First-principles data

When [Cu(C$_{6}$H$_{18}$N$_{4}$)(H$_{2}$O)]²⁺ in aqueous solution (square pyramidal, doublet, ligand bound by 4 amine N; ligand, in any protonation state: triethylenetetramine) is calculated with ωB97M-V/SMD//B3LYP-D4 with no outer waters, the intrinsic atomic orbital charge on Cu is 1.28 e, the intrinsic atomic orbital charge on the triethylenetetramine ligand is 0.67 e, the intrinsic atomic orbital charge on the water ligand is 0.04 e, the intrinsic atomic orbital charge on the most positive H is 0.425 e and the spin population on Cu is 0.65.